r²SCAN run on KSmHP3O10 (P-1, triclinic), for T = 300 K finished: κL along a = 1.7 W/m-K, lattice thermal conductivity along the b axis = 1.2 W/m-K, lattice thermal conductivity κl in the c direction = 1.2 W/m-K
r²SCAN+U run on BaYFe2O5 (P4/mmm, tetragonal) (remark: has imaginary modes; without LO-TO splitting) finished: top zone-centre optical mode = 534 1/cm
r²SCAN run on BaAuZn2Ge (I4mm, tetragonal) finished: plasma energy ħω_p along a = 4.7 eV, c-axis plasma frequency = 5.2 eV
HSE06+SOC run on InAl3N4 (Cm, monoclinic), hole carriers finished: 600 K Seebeck coefficient when doped to 1e+18 carriers per cubic centimeter = 708 μV K⁻¹, 600 K Seebeck coefficient when doped to 1e+19 carriers per cubic centimeter = 510 μV K⁻¹, 600 K Seebeck coefficient when doped to 1e+20 carriers per cubic centimeter = 312 μV K⁻¹, 600 K Seebeck coefficient when doped to 1e+21 carriers per cubic centimeter = 130 μV K⁻¹
r²SCAN+rVV10 run on BaErCuSe3 (Cmcm, orthorhombic), for T = 600 K finished: single-grain lattice thermal conductivity κl (a axis, 100 nm grain) = 1.5 W/m-K, intragranular κ_lat along the b axis (grain size 100 nm) = 0.64 W/m-K, κL along c in a single 100 nm grain = 0.83 W/m-K
r²SCAN run on CaAu (Cmcm, orthorhombic) finished: critical temperature for superconductivity with Coulomb parameter μ* = 0.10 = 0.14 K, critical temperature for superconductivity with Coulomb parameter μ* = 0.16 = 0.00 K
r²SCAN+SOC run on La3ONSe2 (C2/m), electrons finished: peak thermoelectric power factor per relaxation time at 300 K = 8.5 ×10¹⁰ W/(m K² s), peak thermoelectric power factor per relaxation time at 600 K = 21 ×10¹⁰ W/(m K² s), peak thermoelectric power factor per relaxation time at 900 K = 30 ×10¹⁰ W/(m K² s)
r²SCAN run on spinel ZnIn2O4 (Fd-3m) finished: vibrational free energy at 50 K = 59 meV per atom, vibrational free energy at 100 K = 58 meV per atom, vibrational free energy at 200 K = 48 meV per atom, vibrational free energy at 298 K = 30 meV per atom, vibrational free energy at 600 K = -62 meV per atom, vibrational free energy at 1000 K = -240 meV per atom